SiH₂Cl₂* → SiH₂Cl* + Cl* on the Ni/Si-terminated NiSi(010) surface (lattice parameters b < a < c) | rev-vdW-DF2 (remark: the saddle is mainly another motion than the bond's breaking) | transition-state Si–Cl bond length for the bond being broken: 3.12 angstrom | ν‡ (magnitude of the imaginary frequency, fixed slab): 21 cm^-1 | total net Bader charge of the adsorbed species in the TS geometry: -0.83 e | ΔE_ZPE‡ for the forward reaction: 0.01 eV
SiH₃Cl* → SiH₃* + Cl* on Si-terminated IrSi(011) (b < a < c) with 7.6 Si nm⁻² preadsorbed, 1.57 nm² cell | rev-vdW-DF2 | transition-state Si–Cl bond length for the bond being broken: 2.29 angstrom | ν‡ (magnitude of the imaginary frequency, fixed slab): 215 cm^-1 | total net Bader charge of the adsorbed species in the TS geometry: -0.20 e | ΔE_ZPE‡ for the forward reaction: -0.03 eV
elementary step SiH₃Cl* → SiH₃* + Cl* on the Co/Si-terminated CoSi(100) surface precovered by 2.6 acac nm⁻², 1.56 nm² cell, acac: acetylacetonate | rev-vdW-DF2 (remark: the barrier may be too high, as the path starts above the reactants' lowest state) | transition-state Si–Cl bond length for the bond being broken: 2.94 angstrom | ν‡ (magnitude of the imaginary frequency, fixed slab): 57 cm^-1 | total net Bader charge of the adsorbed species in the TS geometry: -0.37 e | ΔE_ZPE‡ for the forward reaction: 0.01 eV